Ag in an interstitial site at the coherent twin boundary with (111) twin plane in Si (Fd-3m, No. 227) (in the q = +1 charge state) was studied in PBEsol on rescaled r2SCAN geometries (VASP) (remark: not checked against measurements), where its minimum segregation energy over the fault sites (E<sub>seg</sub> < 0 when bound) equals -0.187 eV. The reaction [CHO2]* + Hf(NMe2)4 → NMe2* + [CHO2]Hf(NMe2)3 (Hf(NMe2)4 = tetrakis(dimethylamido)hafnium) at a full inhibitor layer of HCOOH (bound by HCOOH + OH* → CHO2* + H2O; 4.1 per nm²) on amorphous SiO2 with 4.1 OH per nm² (1.45 nm² cell) was studied in ωB97M-V//r2SCAN+rVV10 (remark: not checked against measurements; one patch of a glass that a learned potential made; the slab has a lower form), where its ΔE<sub>rxn</sub> (separated reactants → adsorbed products) equals -1.95 eV and its net reaction energy with reactants and products at infinite separation equals -1.19 eV. Within detailed balance with unit sticking on r2SCAN+rVV10//rev-vdW-DF2, HN(CH<sub>3</sub>)<sub>2</sub> on Si-terminated CoSi<sub>2</sub>(111) (remark: the same calculation in rev-vdW-DF2 missed its lab check on binding energies) is found to have a log10 of the desorption rate constant in s⁻¹ at 200 °C of 2.7, a log10 of the desorption rate constant in s⁻¹ at 300 °C of 5.1 and a log10 of the desorption rate constant in s⁻¹ at 400 °C of 6.8. Within r2SCAN + T-matrix and Boltzmann transport, a Sn dopant on an As site in zinc blende BAs (charge state -1, free-carrier scattering neglected, defect concentration 1 × 10²⁰ cm⁻³) (remark: this method missed its lab check on dopants that give free carriers) is found to have a k<sub>L</sub> (T = 200 K) of 261 W/(m·K), a k<sub>L</sub> (T = 400 K) of 161 W/(m·K) and a k<sub>L</sub> (T = 600 K) of 125 W/(m·K). Within a collision-limit estimate on CCSD(T)//PBE0-D3(BJ), the gas-phase reaction AsMe2Ph → AsMe2 + Ph (remark: not checked against measurements) is found to have a common logarithm of an upper bound on the high-pressure-limit rate constant in s⁻¹ at 200 °C of -15.7, a common logarithm of an upper bound on the high-pressure-limit rate constant in s⁻¹ at 300 °C of -9.6 and a common logarithm of an upper bound on the high-pressure-limit rate constant in s⁻¹ at 400 °C of -5.3. Within r2SCAN+rVV10 on rev-vdW-DF2 geometries, an ordered monolayer of the phosphonic acid C11H25O4P (R-PO(OH)2 → RPO3H* + H*, R = 11-hydroxyundecyl, H* on a surface anion) on pristine m-WO<sub>3</sub>(001) (grafting density 1.84 molecules/nm², 1 per simulation cell) (remark: not checked against measurements; protons moved, so the layer isn't quite the equation's product) is found to have a reaction energy per molecule relative to the uncoated surface and gas-phase molecules (negative = favorable) of -2.95 eV. Within r2SCAN+rVV10, TiCl4 adsorbed on bare bixbyite In2O3(111) (coverage 0.56 per nm², reacted: split into TiCl3 (on In and O) and Cl (on In), 1 Ti-Cl bond opened) (remark: not checked against measurements; other products may be lower) is found to have a reactive adsorption energy from the gas (negative if exothermic) of -3.20 eV. The reaction Ta(NtBu)(NMe2)3 → Ta(NMe2)3* + NtBu* (Ta(NtBu)(NMe2)3 = (tert-butylimido)tris(dimethylamido)tantalum) on clean tungsten (110) surface (1.13 nm² supercell, gas pressure 10 Pa) was studied in transition-state theory on optB88-vdW//r2SCAN+rVV10 (remark: r2SCAN+rVV10 missed its lab check on sticking probabilities; crowded by its periodic images; with estimated vibrations), where its log10 of the rate constant from the adsorbed state in s⁻¹ at 250 °C equals 5.4. the gas-phase reaction Ta(nPr)Cl4 → TaCl4 + nPr was studied in ωB97M(2)//PBE0-D3(BJ), where its bond strength as the dissociation enthalpy at T = 298 K equals 225.1 kJ mol⁻¹. Within scalar-relativistic r2SCAN, the Zr–Re pair (neutral atoms, isolated) (lowest potential curve found, separated-atom asymptote set to zero) (remark: not checked against measurements; r2SCAN's free Zr atom has a configuration that isn't the lowest in CCSD(T); lacks spin-orbit coupling, which matters here) is found to have an interatomic potential at 1.1 Å of 131.3 eV, an interatomic potential at 1.2 Å of 78.10 eV, an interatomic potential at 1.3 Å of 45.25 eV, an interatomic potential at 1.4 Å of 24.84 eV, an interatomic potential at 1.5 Å of 12.30 eV and an interatomic potential at 1.6 Å of 4.834 eV. A freestanding 1.24-nm-thick (110)-oriented thin film of cobalt silicide CoSi (P2<sub>1</sub>3, No. 198) (24 atomic layers thick, Si termination on both surfaces, each cut 0.58 Å above the underlying Co/Si plane) was studied in DFT (r2SCAN) (remark: magnetic here, unlike the bulk, perhaps spuriously), where its relaxed interlayer spacing d_1,2 (layers numbered from the top) equals 0.590 Å, its relaxed interlayer spacing d_2,3 (layers numbered from the top) equals 0.639 Å and its relaxed interlayer spacing d_3,4 (layers numbered from the top) equals 0.182 Å. Within r2SCAN+rVV10//rev-vdW-DF2, Mo((CH3)3CN)2 adsorbed on Si-terminated tetragonal MoSi2(112) (remark: the same calculation in rev-vdW-DF2 missed its lab check) is found to have a formation energy (reference phases: Mo(s), CH<sub>4</sub>(g), NH<sub>3</sub>(g), H<sub>2</sub>(g)) of 4.52 eV.